Task: estimate the r²SCAN result for rhombohedral AlMoO3 (space group R-3).
Answer: net magnetic moment 0.0 μB per atom

Q: What does r²SCAN give for tetragonal MnCo2Ir (space group P4/nmm)?
A: The formation energy is -0.2 eV per atom.

Q: What does HSE06 give for trigonal La3YO6 (space group P-3m1)?
A: The theoretical least direct gap is 5.08 eV and the theoretical band gap with spin-orbit coupling is 4.97 eV.

Q: What does r²SCAN give for orthorhombic TbInSiO5 (space group Imma)?
A: The volume is 14 Å³ per atom.

Q: What does r2SCAN+U+rVV10 give for triclinic VMoF8 (space group P-1)?
A: The volume is 14 Å³ per atom.

Q: What does r²SCAN give for orthorhombic Rb2MgHfO4 (space group Pnnm)?
A: The density is 6.24 g/cm³, the energy above competing phases is 112 meV/atom and the cohesive energy is 5.27 eV/atom.

Q: What does r²SCAN give for tetragonal NaBaV2O5 (space group P4/mmm)?
A: The shear modulus is 68 GPa and the Young's modulus is 170 GPa.

Task: estimate the r²SCAN result for triclinic Mg3ZrO5 (space group P-1).
Answer: formation energy -3.2 eV per atom

Task: estimate the HSE06 result for W2MoN6 (space group Cmcm).
Answer: theoretical least direct gap 1.72 eV

Task: estimate the r²SCAN result for orthorhombic Sr3Al5P (space group Pmmn).
Answer: volume 25 Å³ per atom

Task: estimate the r²SCAN result for cubic PrZn3WN5 (space group P2_13).
Answer: density 5.95 g/cm³

Task: estimate the r2SCAN+U result for MnSO4 (space group Cmcm).
Answer: theoretical band gap 4.8 eV